Simulation summary

Formula & Space group & Functional & E$_{f}$ [eV/atom] \\
\hline
MoGaO$_{3}$ & C2/c, #15 & r2SCAN+U & -1.97 \\
SnMg$_{2}$GeAs$_{4}$ & I$\bar{4}$, #82 & r2SCAN & -0.39 \\